Simulation summary

Q: What does r2SCAN give for a hydroxyl's O at interstitial H (charge +1) in InGaZnO₄ (amorphous, quench rate = 3 K/ps) (remark: such values missed their lab check; a learned potential made the glass; some sites include a lasting rearrangement of the glass)?
A: The size of the quadrupole coupling C_Q of ¹⁷O (mean over 26 sites) is 5.36 MHz, the size of the quadrupole coupling C_Q of ¹⁷O (lowest of 26 sites) is 2.76 MHz, the size of the quadrupole coupling C_Q of ¹⁷O (highest of 26 sites) is 7.16 MHz, the scatter (1σ) of the size of the quadrupole coupling C_Q of ¹⁷O (over 26 sites) is 1.02 MHz, the size of the quadrupole coupling C_Q of ¹⁷O (mean over the 4 sites where it's bonded to 2 In and 1 Zn) is 5.63 MHz and the size of the quadrupole coupling C_Q of ¹⁷O (mean over the 3 sites where it's bonded to 1 In and 1 Ga) is 5.32 MHz.